the gas-phase protolysis RhCl(PF3)2 + HCOOH → Rh(HCOO)(PF3)2 + HCl by transition-state theory with Eckart tunneling on ωB97M-V//ωB97X-D3(BJ) (remark: this method missed its lab check on rates; overstated, as the saddle lies below the reactants) -> log10 of the high-pressure-limit rate constant (cm³ molecule⁻¹ s⁻¹) at 100 °C -11.2, log10 of the high-pressure-limit rate constant (cm³ molecule⁻¹ s⁻¹) at 200 °C -12.0, log10 of the high-pressure-limit rate constant (cm³ molecule⁻¹ s⁻¹) at 300 °C -12.5, log10 of the high-pressure-limit rate constant (cm³ molecule⁻¹ s⁻¹) at 400 °C -12.9
the gas-phase ligand exchange Rh(acac)3 + BH3 → RhH(acac)2 + BH2OC(CH3)(CHC(CH3)(O)), acac: acetylacetonate by transition-state theory with Eckart tunneling on PBE0-D3(BJ)//ωB97X-D3(BJ) (remark: not checked against measurements; overstated, as the saddle lies below the reactants) -> log10 of the high-pressure-limit rate constant (cm³ molecule⁻¹ s⁻¹) at 100 °C -14.0, log10 of the high-pressure-limit rate constant (cm³ molecule⁻¹ s⁻¹) at 200 °C -13.8, log10 of the high-pressure-limit rate constant (cm³ molecule⁻¹ s⁻¹) at 300 °C -13.7, log10 of the high-pressure-limit rate constant (cm³ molecule⁻¹ s⁻¹) at 400 °C -13.6
gas-phase ligand-exchange reaction ZrCl₄ + SiH₂I₂ → ZrCl₃I + SiH₂ClI by transition-state theory with Eckart tunneling on CCSD(T)//ωB97X-D3(BJ) (remark: not checked against measurements; its basis overbinds saddles with such heavy atoms, so the barrier is probably too low) -> log10 of the high-pressure-limit rate constant (cm³ molecule⁻¹ s⁻¹) at 100 °C -25.9, log10 of the high-pressure-limit rate constant (cm³ molecule⁻¹ s⁻¹) at 200 °C -23.6, log10 of the high-pressure-limit rate constant (cm³ molecule⁻¹ s⁻¹) at 300 °C -22.0, log10 of the high-pressure-limit rate constant (cm³ molecule⁻¹ s⁻¹) at 400 °C -20.9
the gas-phase protolysis NbCl5 + H2O2 → Nb(OOH)Cl4 + HCl by transition-state theory with Eckart tunneling on CCSD(T)//ωB97X-D3(BJ) (remark: the same calculation in ωB97M-V missed its lab check on rates; its basis overbinds saddles with such heavy atoms, so the barrier is probably too low) -> log10 of the high-pressure-limit rate constant (cm³ molecule⁻¹ s⁻¹) at 100 °C -17.0, log10 of the high-pressure-limit rate constant (cm³ molecule⁻¹ s⁻¹) at 200 °C -16.3, log10 of the high-pressure-limit rate constant (cm³ molecule⁻¹ s⁻¹) at 300 °C -15.8, log10 of the high-pressure-limit rate constant (cm³ molecule⁻¹ s⁻¹) at 400 °C -15.5
silyl-transfer reaction TaCl₅ + Si₂Cl₆ → Ta(SiCl₃)Cl₄ + SiCl₄ in the gas phase by transition-state theory with Eckart tunneling on PBE0-D3(BJ)//ωB97X-D3(BJ) (remark: not checked against measurements; a far lower saddle may exist) -> log10 of the high-pressure-limit rate constant (cm³ molecule⁻¹ s⁻¹) at 100 °C -39.4, log10 of the high-pressure-limit rate constant (cm³ molecule⁻¹ s⁻¹) at 200 °C -34.4, log10 of the high-pressure-limit rate constant (cm³ molecule⁻¹ s⁻¹) at 300 °C -31.1, log10 of the high-pressure-limit rate constant (cm³ molecule⁻¹ s⁻¹) at 400 °C -28.8
the gas-phase ligand exchange Ir(CH2CHCH2)(CO)3 + BH3 → IrH(CO)3 + BH2CH2CHCH2 by transition-state theory with Eckart tunneling on PBE0-D3(BJ)//ωB97X-D3(BJ) (remark: not checked against measurements; a lower saddle may exist) -> log10 of the high-pressure-limit rate constant (cm³ molecule⁻¹ s⁻¹) at 100 °C -16.9, log10 of the high-pressure-limit rate constant (cm³ molecule⁻¹ s⁻¹) at 200 °C -15.9, log10 of the high-pressure-limit rate constant (cm³ molecule⁻¹ s⁻¹) at 300 °C -15.2, log10 of the high-pressure-limit rate constant (cm³ molecule⁻¹ s⁻¹) at 400 °C -14.6
gas-phase reaction Si(CH3)2(N(CH3)2)2 + Si(OH)(OSiH3)3 → Si(OH)(CH3)2(N(CH3)2) + Si(OSiH3)3(N(CH3)2), second reactant: a molecular model of a lone silanol; surface modeled: silica by transition-state theory with Eckart tunneling on PBE0-D3(BJ)//ωB97X-D3(BJ) (remark: not checked against measurements) -> log10 of the high-pressure-limit rate constant (cm³ molecule⁻¹ s⁻¹) at 100 °C -30.8, log10 of the high-pressure-limit rate constant (cm³ molecule⁻¹ s⁻¹) at 200 °C -28.4, log10 of the high-pressure-limit rate constant (cm³ molecule⁻¹ s⁻¹) at 300 °C -26.7, log10 of the high-pressure-limit rate constant (cm³ molecule⁻¹ s⁻¹) at 400 °C -25.5
gas-phase ligand-exchange reaction ZnCl₂ + Si₂H₆ → ZnHCl + SiH₃SiH₂Cl by transition-state theory with Eckart tunneling on CCSD(T)//ωB97X-D3(BJ) (remark: not checked against measurements; its basis overbinds saddles with such heavy atoms, so the barrier is probably too low) -> log10 of the high-pressure-limit rate constant (cm³ molecule⁻¹ s⁻¹) at 100 °C -26.6, log10 of the high-pressure-limit rate constant (cm³ molecule⁻¹ s⁻¹) at 200 °C -23.8, log10 of the high-pressure-limit rate constant (cm³ molecule⁻¹ s⁻¹) at 300 °C -21.9, log10 of the high-pressure-limit rate constant (cm³ molecule⁻¹ s⁻¹) at 400 °C -20.6
gas-phase reaction Al(CH3)3 + Si(OH)(OSiH3)3 → Al(OSi(OSiH3)3)(CH3)2 + CH4, second reactant: a molecular model of a lone silanol; surface modeled: silica by transition-state theory with Eckart tunneling on PBE0-D3(BJ)//ωB97X-D3(BJ) (remark: not checked against measurements; overstated, as the saddle lies below the reactants) -> log10 of the high-pressure-limit rate constant (cm³ molecule⁻¹ s⁻¹) at 100 °C -11.7, log10 of the high-pressure-limit rate constant (cm³ molecule⁻¹ s⁻¹) at 200 °C -12.6, log10 of the high-pressure-limit rate constant (cm³ molecule⁻¹ s⁻¹) at 300 °C -13.2, log10 of the high-pressure-limit rate constant (cm³ molecule⁻¹ s⁻¹) at 400 °C -13.6
gas-phase silylation WH2Cp2 + SiH4 → WH(SiH3)Cp2 + H2 by transition-state theory with Eckart tunneling on PBE0-D3(BJ)//ωB97X-D3(BJ) (remark: not checked against measurements) -> log10 of the high-pressure-limit rate constant (cm³ molecule⁻¹ s⁻¹) at 100 °C -39.5, log10 of the high-pressure-limit rate constant (cm³ molecule⁻¹ s⁻¹) at 200 °C -34.1, log10 of the high-pressure-limit rate constant (cm³ molecule⁻¹ s⁻¹) at 300 °C -30.6, log10 of the high-pressure-limit rate constant (cm³ molecule⁻¹ s⁻¹) at 400 °C -28.0
gas-phase reaction Pt(CH₂CHCH₂)₂ + N₂H₄ → Pt(CH₂CHCH₂)(NH₂NH) + CH₃CHCH₂ by transition-state theory with Eckart tunneling on r²SCAN-D4//ωB97X-D3(BJ) (remark: the same calculation in ωB97M-V missed its lab check on rates) -> log10 of the high-pressure-limit rate constant (cm³ molecule⁻¹ s⁻¹) at 100 °C -19.0, log10 of the high-pressure-limit rate constant (cm³ molecule⁻¹ s⁻¹) at 200 °C -18.0, log10 of the high-pressure-limit rate constant (cm³ molecule⁻¹ s⁻¹) at 300 °C -17.3, log10 of the high-pressure-limit rate constant (cm³ molecule⁻¹ s⁻¹) at 400 °C -16.8
gas-phase reaction Ru(chd)(CO)2 + SiF(OH)(OSiH3)2 → RuH(OSiF(OSiH3)2)(chd)(CO)2, second reactant: a molecular model of a silanol beside a fluoride; surface modeled: silica; chd: 1,3-cyclohexadiene by transition-state theory with Eckart tunneling on PBE0-D3(BJ)//ωB97X-D3(BJ) (remark: not checked against measurements; part of the path wasn't followed, so the barrier may be higher) -> log10 of the high-pressure-limit rate constant (cm³ molecule⁻¹ s⁻¹) at 100 °C -26.8, log10 of the high-pressure-limit rate constant (cm³ molecule⁻¹ s⁻¹) at 200 °C -24.9, log10 of the high-pressure-limit rate constant (cm³ molecule⁻¹ s⁻¹) at 300 °C -23.6, log10 of the high-pressure-limit rate constant (cm³ molecule⁻¹ s⁻¹) at 400 °C -22.7
the gas-phase insertion SiBr4 + SiCl2 → SiBr3SiBrCl2 by transition-state theory with Eckart tunneling on PW6B95-D3(BJ)//ωB97X-D3(BJ) (remark: the same calculation in ωB97M-V missed its lab check on rates; may be far slower at low pressure) -> log10 of the high-pressure-limit rate constant (cm³ molecule⁻¹ s⁻¹) at 100 °C -19.2, log10 of the high-pressure-limit rate constant (cm³ molecule⁻¹ s⁻¹) at 200 °C -18.3, log10 of the high-pressure-limit rate constant (cm³ molecule⁻¹ s⁻¹) at 300 °C -17.7, log10 of the high-pressure-limit rate constant (cm³ molecule⁻¹ s⁻¹) at 400 °C -17.2
gas-phase ligand-exchange reaction SiF₄ + AlH(CH₃)₂ → SiHF₃ + Al(CH₃)₂F by transition-state theory with Eckart tunneling on PW6B95-D3(BJ)//ωB97X-D3(BJ) (remark: not checked against measurements; overstated, as the saddle lies below the reactants) -> log10 of the high-pressure-limit rate constant (cm³ molecule⁻¹ s⁻¹) at 100 °C -12.0, log10 of the high-pressure-limit rate constant (cm³ molecule⁻¹ s⁻¹) at 200 °C -12.5, log10 of the high-pressure-limit rate constant (cm³ molecule⁻¹ s⁻¹) at 300 °C -12.8, log10 of the high-pressure-limit rate constant (cm³ molecule⁻¹ s⁻¹) at 400 °C -13.0
gas-phase reaction NH3 + SiH(OSiH3)3 → H2 + Si(NH2)(OSiH3)3, second reactant: a molecular model of a hydride; surface modeled: silica by transition-state theory with Eckart tunneling on CCSD(T)//ωB97X-D3(BJ) (remark: not checked against measurements) -> log10 of the high-pressure-limit rate constant (cm³ molecule⁻¹ s⁻¹) at 100 °C -35.7, log10 of the high-pressure-limit rate constant (cm³ molecule⁻¹ s⁻¹) at 200 °C -31.1, log10 of the high-pressure-limit rate constant (cm³ molecule⁻¹ s⁻¹) at 300 °C -28.0, log10 of the high-pressure-limit rate constant (cm³ molecule⁻¹ s⁻¹) at 400 °C -25.8
gas-phase reaction WO₂Cl₂ + CH₃OH → WO₂(CH₃O)Cl + HCl by transition-state theory with Eckart tunneling on PW6B95-D3(BJ)//ωB97X-D3(BJ) (remark: the same calculation in ωB97M-V missed its lab check on rates) -> log10 of the high-pressure-limit rate constant (cm³ molecule⁻¹ s⁻¹) at 100 °C -17.8, log10 of the high-pressure-limit rate constant (cm³ molecule⁻¹ s⁻¹) at 200 °C -17.1, log10 of the high-pressure-limit rate constant (cm³ molecule⁻¹ s⁻¹) at 300 °C -16.6, log10 of the high-pressure-limit rate constant (cm³ molecule⁻¹ s⁻¹) at 400 °C -16.2
gas-phase reaction HfCp2Cl2 + SiH(NH2)3 → HfHCp2Cl + SiCl(NH2)3, second reactant: a molecular model of a hydride on nitride; surface modeled: silicon nitride by transition-state theory with Eckart tunneling on PW6B95-D3(BJ)//ωB97X-D3(BJ) (remark: not checked against measurements) -> log10 of the high-pressure-limit rate constant (cm³ molecule⁻¹ s⁻¹) at 100 °C -27.0, log10 of the high-pressure-limit rate constant (cm³ molecule⁻¹ s⁻¹) at 200 °C -24.8, log10 of the high-pressure-limit rate constant (cm³ molecule⁻¹ s⁻¹) at 300 °C -23.3, log10 of the high-pressure-limit rate constant (cm³ molecule⁻¹ s⁻¹) at 400 °C -22.2
gas-phase reaction Al(CH3CH(CH3)O)(CH3)2 + HOSiH2OSiH2OH → Al(OSiH2OSiH2OH)(CH3CH(CH3)O)(CH3) + CH4, path: direct proton transfer from the second OH; second reactant: a molecular model of a pair of neighbouring silanols; surface modeled: silica by transition-state theory with Eckart tunneling on ωB97M-V//ωB97X-D3(BJ) (remark: not checked against measurements; overstated, as the saddle lies below the reactants) -> log10 of the high-pressure-limit rate constant (cm³ molecule⁻¹ s⁻¹) at 100 °C -11.5, log10 of the high-pressure-limit rate constant (cm³ molecule⁻¹ s⁻¹) at 200 °C -12.8, log10 of the high-pressure-limit rate constant (cm³ molecule⁻¹ s⁻¹) at 300 °C -13.6, log10 of the high-pressure-limit rate constant (cm³ molecule⁻¹ s⁻¹) at 400 °C -14.2
the gas-phase protolysis SnCl4 + CH3OH → Sn(CH3O)Cl3 + HCl by transition-state theory with Eckart tunneling on r²SCAN-D4//ωB97X-D3(BJ) (remark: the same calculation in ωB97M-V missed its lab check on rates) -> log10 of the high-pressure-limit rate constant (cm³ molecule⁻¹ s⁻¹) at 100 °C -18.6, log10 of the high-pressure-limit rate constant (cm³ molecule⁻¹ s⁻¹) at 200 °C -17.5, log10 of the high-pressure-limit rate constant (cm³ molecule⁻¹ s⁻¹) at 300 °C -16.8, log10 of the high-pressure-limit rate constant (cm³ molecule⁻¹ s⁻¹) at 400 °C -16.3
oxidative addition reaction RuCl₄ + H₂ → RuH₂Cl₄ in the gas phase by transition-state theory with Eckart tunneling on ωB97M-V//ωB97X-D3(BJ) (remark: this method missed its lab check on rates; a ground state's spin is unsure; spin-contaminated; part of the path wasn't followed, so the barrier may be higher; a far lower saddle may exist; may be far slower at low pressure) -> log10 of the high-pressure-limit rate constant (cm³ molecule⁻¹ s⁻¹) at 100 °C -28.3, log10 of the high-pressure-limit rate constant (cm³ molecule⁻¹ s⁻¹) at 200 °C -24.7, log10 of the high-pressure-limit rate constant (cm³ molecule⁻¹ s⁻¹) at 300 °C -22.3, log10 of the high-pressure-limit rate constant (cm³ molecule⁻¹ s⁻¹) at 400 °C -20.6
gas-phase abstraction Cu(iPr-amd) + OH → Cu(CH3CH(CH3)NC(CH2)NCH(CH3)CH3) + H2O, iPr-amd: N,N'-diisopropylacetamidinate by transition-state theory with Eckart tunneling on r²SCAN-D4//ωB97X-D3(BJ) (remark: not checked against measurements; overstated, as the saddle lies below the reactants; the pair may be trapped as a complex) -> log10 of the high-pressure-limit rate constant (cm³ molecule⁻¹ s⁻¹) at 100 °C -9.3, log10 of the high-pressure-limit rate constant (cm³ molecule⁻¹ s⁻¹) at 200 °C -9.2, log10 of the high-pressure-limit rate constant (cm³ molecule⁻¹ s⁻¹) at 300 °C -9.2, log10 of the high-pressure-limit rate constant (cm³ molecule⁻¹ s⁻¹) at 400 °C -9.1
the gas-phase reaction Zr(N(CH3)2)4 + cyclo[NHSiH2NHSiH2] → Zr(NHSiH2NHSiH2N(CH3)2)(N(CH3)2)3, second reactant: a molecular model of a silazane ring of two Si; surface modeled: silicon nitride by transition-state theory with Eckart tunneling on PW6B95-D3(BJ)//ωB97X-D3(BJ) (remark: not checked against measurements; a structure keeps a stray imaginary mode; overstated, as the saddle lies below the reactants) -> log10 of the high-pressure-limit rate constant (cm³ molecule⁻¹ s⁻¹) at 100 °C -9.6, log10 of the high-pressure-limit rate constant (cm³ molecule⁻¹ s⁻¹) at 200 °C -9.7, log10 of the high-pressure-limit rate constant (cm³ molecule⁻¹ s⁻¹) at 300 °C -10.4, log10 of the high-pressure-limit rate constant (cm³ molecule⁻¹ s⁻¹) at 400 °C -11.3
gas-phase silylation Co(tmeda)Cl2 + SiH4 → Co(tmeda)(SiH3)Cl + HCl, tmeda: tetramethylethylenediamine by transition-state theory with Eckart tunneling on PBE0-D3(BJ)//ωB97X-D3(BJ) (remark: not checked against measurements) -> log10 of the high-pressure-limit rate constant (cm³ molecule⁻¹ s⁻¹) at 100 °C -32.8, log10 of the high-pressure-limit rate constant (cm³ molecule⁻¹ s⁻¹) at 200 °C -28.6, log10 of the high-pressure-limit rate constant (cm³ molecule⁻¹ s⁻¹) at 300 °C -25.8, log10 of the high-pressure-limit rate constant (cm³ molecule⁻¹ s⁻¹) at 400 °C -23.9
gas-phase oxygen transfer RhCp + N2O → RhOCp + N2 by transition-state theory with Eckart tunneling on PW6B95-D3(BJ)//ωB97X-D3(BJ) (remark: the same calculation in ωB97M-V missed its lab check on rates; needs a change of spin, so may be far slower; overstated, as the saddle lies below the reactants) -> log10 of the high-pressure rate constant k_∞ (cm³ molecule⁻¹ s⁻¹) on the triplet potential energy surface at T = 100 °C -10.2, log10 of the high-pressure rate constant k_∞ (cm³ molecule⁻¹ s⁻¹) on the triplet potential energy surface at T = 200 °C -10.7, log10 of the high-pressure rate constant k_∞ (cm³ molecule⁻¹ s⁻¹) on the triplet potential energy surface at T = 300 °C -11.0, log10 of the high-pressure rate constant k_∞ (cm³ molecule⁻¹ s⁻¹) on the triplet potential energy surface at T = 400 °C -11.2
oxidative addition reaction PtCl₂(CO) + NH₃ → PtH(NH₂)Cl₂(CO) in the gas phase by transition-state theory with Eckart tunneling on PW6B95-D3(BJ)//ωB97X-D3(BJ) (remark: the same calculation in ωB97M-V missed its lab check on rates; may be far slower at low pressure; the pair may be trapped as a complex) -> log10 of the high-pressure-limit rate constant (cm³ molecule⁻¹ s⁻¹) at 100 °C -21.4, log10 of the high-pressure-limit rate constant (cm³ molecule⁻¹ s⁻¹) at 200 °C -19.8, log10 of the high-pressure-limit rate constant (cm³ molecule⁻¹ s⁻¹) at 300 °C -18.6, log10 of the high-pressure-limit rate constant (cm³ molecule⁻¹ s⁻¹) at 400 °C -17.8
gas-phase reaction SiCl(CH₃)₃ + HCl → SiCl₂(CH₃)₂ + CH₄ by transition-state theory with Eckart tunneling on r²SCAN-D4//ωB97X-D3(BJ) (remark: the same calculation in ωB97M-V missed its lab check on rates) -> log10 of the high-pressure-limit rate constant (cm³ molecule⁻¹ s⁻¹) at 100 °C -32.8, log10 of the high-pressure-limit rate constant (cm³ molecule⁻¹ s⁻¹) at 200 °C -28.7, log10 of the high-pressure-limit rate constant (cm³ molecule⁻¹ s⁻¹) at 300 °C -26.0, log10 of the high-pressure-limit rate constant (cm³ molecule⁻¹ s⁻¹) at 400 °C -24.0
gas-phase ligand-exchange reaction AlCl₃ + Si₂H₆ → AlHCl₂ + SiH₃SiH₂Cl by transition-state theory with Eckart tunneling on CCSD(T)//ωB97X-D3(BJ) (remark: not checked against measurements) -> log10 of the high-pressure-limit rate constant (cm³ molecule⁻¹ s⁻¹) at 100 °C -24.4, log10 of the high-pressure-limit rate constant (cm³ molecule⁻¹ s⁻¹) at 200 °C -22.2, log10 of the high-pressure-limit rate constant (cm³ molecule⁻¹ s⁻¹) at 300 °C -20.8, log10 of the high-pressure-limit rate constant (cm³ molecule⁻¹ s⁻¹) at 400 °C -19.8
gas-phase ligand-exchange reaction PtF₆ + AlCl₃ → PtClF₅ + AlCl₂F by transition-state theory with Eckart tunneling on r²SCAN-D4//ωB97X-D3(BJ) (remark: not checked against measurements; in ωB97M-V at 300 °C it's limited by collisions, so only an upper bound; overstated, as the saddle lies below the reactants; the pair may be trapped as a complex; strong spin-orbit coupling is left out) -> log10 of the high-pressure-limit rate constant (cm³ molecule⁻¹ s⁻¹) at 100 °C -9.6, log10 of the high-pressure-limit rate constant (cm³ molecule⁻¹ s⁻¹) at 200 °C -9.6, log10 of the high-pressure-limit rate constant (cm³ molecule⁻¹ s⁻¹) at 300 °C -9.5, log10 of the high-pressure-limit rate constant (cm³ molecule⁻¹ s⁻¹) at 400 °C -9.5
conversion of CuI(g) and CH₃(g) into Cu(g) and CH₃I(g) via abstraction by transition-state theory with Eckart tunneling on ωB97M-V//ωB97X-D3(BJ) (remark: not checked against measurements) -> log10 of the high-pressure-limit rate constant (cm³ molecule⁻¹ s⁻¹) at 100 °C -17.9, log10 of the high-pressure-limit rate constant (cm³ molecule⁻¹ s⁻¹) at 200 °C -16.8, log10 of the high-pressure-limit rate constant (cm³ molecule⁻¹ s⁻¹) at 300 °C -16.1, log10 of the high-pressure-limit rate constant (cm³ molecule⁻¹ s⁻¹) at 400 °C -15.6
gas-phase reaction Ru(EtCp)(dmpd) + C6H5OH → Ru(OC6H5)(EtCp) + Hdmpd, second reactant: a molecular model of a phenolic hydroxyl; surface modeled: an oxidised carbon mask, or a resist; Hdmpd: 2,4-dimethyl-1,3-pentadiene, dmpd: 2,4-dimethylpentadienyl by transition-state theory with Eckart tunneling on PBE0-D3(BJ)//ωB97X-D3(BJ) (remark: not checked against measurements; part of the path wasn't followed, so the barrier may be higher) -> log10 of the high-pressure-limit rate constant (cm³ molecule⁻¹ s⁻¹) at 100 °C -28.0, log10 of the high-pressure-limit rate constant (cm³ molecule⁻¹ s⁻¹) at 200 °C -23.8, log10 of the high-pressure-limit rate constant (cm³ molecule⁻¹ s⁻¹) at 300 °C -22.0, log10 of the high-pressure-limit rate constant (cm³ molecule⁻¹ s⁻¹) at 400 °C -21.1
gas-phase reaction HfCpCl3 + Si(OH)(NH2)3 → Hf(OSi(NH2)3)Cl3 + CpH, second reactant: a molecular model of a silanol on nitride; surface modeled: silicon nitride by transition-state theory with Eckart tunneling on ωB97M-V//ωB97X-D3(BJ) (remark: not checked against measurements; another of the model's groups binds in the highest saddle, which may lie too low) -> log10 of the high-pressure-limit rate constant (cm³ molecule⁻¹ s⁻¹) at 100 °C -19.7, log10 of the high-pressure-limit rate constant (cm³ molecule⁻¹ s⁻¹) at 200 °C -19.3, log10 of the high-pressure-limit rate constant (cm³ molecule⁻¹ s⁻¹) at 300 °C -19.0, log10 of the high-pressure-limit rate constant (cm³ molecule⁻¹ s⁻¹) at 400 °C -18.7
the gas-phase oxidative addition Ir(acac)(CO)2 + NH3 → IrH(acac)(NH2)(CO)2, acac: acetylacetonate by transition-state theory with Eckart tunneling on PBE0-D3(BJ)//ωB97X-D3(BJ) (remark: the same calculation in ωB97M-V missed its lab check on rates; may be far slower at low pressure) -> log10 of the high-pressure-limit rate constant (cm³ molecule⁻¹ s⁻¹) at 100 °C -33.9, log10 of the high-pressure-limit rate constant (cm³ molecule⁻¹ s⁻¹) at 200 °C -29.4, log10 of the high-pressure-limit rate constant (cm³ molecule⁻¹ s⁻¹) at 300 °C -26.3, log10 of the high-pressure-limit rate constant (cm³ molecule⁻¹ s⁻¹) at 400 °C -24.1